{"compound": "low quartz (silicon(IV) oxide)", "system": "vacancy–boron complex (V_O–B_Si), charge 0, C1 symmetry", "method": "DFT-r2SCAN", "average distance between the defect B atom and 3 neighboring O atoms [angstrom]": 1.367, "total spin moment m_spin [Bohr magnetons]": 1}